Simulation summary

Compound, Symmetry, Theory, Remark, Result
Pu(SO4)(TeO3), "P2_1/c, No. 14", r2SCAN+rVV10, -, volume magnetization μ_0M 0.36 T
strontium bismuth oxide Sr2BiO4, "Pbam, No. 55", r2SCAN, -, bulk modulus 100 GPa
rubidium silver gold sulfide RbAg2AuS2, "C2/m, No. 12", r2SCAN+rVV10, -, valence-band separation E_v1 − E_v2 0.15 eV
CrAsTe, "P2_13, No. 198", r2SCAN, -, calculated VBM–CBM gap 0.79 eV
ThNiAs, I41md, r2SCAN, -, "plasma energy 2.72 eV; square root of the mean-square Fermi velocity 2.85 ×10⁵ m/s; interconnect figure of merit ρλ 20.1 ×10⁻¹⁶ Ω m²; ħω_p,min 2.01 eV; largest intraband plasma frequency 3.01 eV; ρλ product along the best axis 16.5 ×10⁻¹⁶ Ω m²"
barium titanium arsenide Ba3TiAs4, "Pnma, No. 62", HSE06, -, calculated VBM–CBM gap 1.03 eV
lanthanum zinc oxide La4Zn3O9, "Pnma, No. 62", r2SCAN, -, valence-band separation E_v1 − E_v2 0.00 eV
(C2H10N2)Br2, "C2/m, No. 12", r2SCAN+rVV10, -, valence-band separation E_v1 − E_v2 0.00 eV
Au3GeBi, Imma, r2SCAN, -, mean Bader effective charge Q_B of Au -0.38 e; mean Bader effective charge Q_B of Ge 0.53 e; mean Bader effective charge Q_B of Bi 0.60 e
thulium uranium oxide Tm3U2O10, "C2/m, No. 12", r2SCAN+U, -, electron effective mass m* 2.60 mₑ
intermetallic HoCoSn, "Pnma, No. 62", r2SCAN, 4f levels left out, calculated band gap in the presence of spin-orbit coupling 0.00 eV
intermetallic La6Mg23Ir, "Fm-3m, No. 225", r2SCAN, -, interband ε_2 at 0.5 eV 83; interband ε_2 at 0.75 eV 77; interband ε_2 at 1 eV 58; interband ε_2 at 1.25 eV 38; interband ε_2 at 1.5 eV 32; interband ε_2 at 2 eV 19
Ruddlesden-Popper Sr3Cr2O7, -, r2SCAN+U, -, Cr-site V_zz 2.35 ×10²¹ V/m²; Cr quadrupolar asymmetry parameter η_Q 0.00; absolute value of the nuclear quadrupole coupling constant of chromium 8.53 MHz; highest nuclear quadrupole resonance frequency of chromium 4.27 MHz
rhodium gallium germanide RhGaGe2, "Cmcm, No. 63", r2SCAN, -, nearest-neighbour Rh–Ga distance 2.51 angstrom; Ge–Ge nearest-neighbor distance 2.52 angstrom
V6InSb, Pm-3, r2SCAN, -, electron occupation of the 5s subshell per antimony atom 1.5; centroid of the occupied Sb 5s PDOS (E_F = 0) -11.08 eV; electron occupation of the 5p subshell per antimony atom 3.8; centroid of the occupied Sb 5p PDOS (E_F = 0) -4.55 eV
Na3PmAc2Te6, C2/m, r2SCAN+rVV10, -, "m_e* (DOS) 1.1 mₑ; effective density of states in the conduction band at 300 K 2.7e+19 per cm³; energy separation to the next conduction band 0.33 eV; hole effective mass 0.95 mₑ; m*_DOS,h 2.3 mₑ; effective density of states for holes at T = 300 K 8.6e+19 per cm³"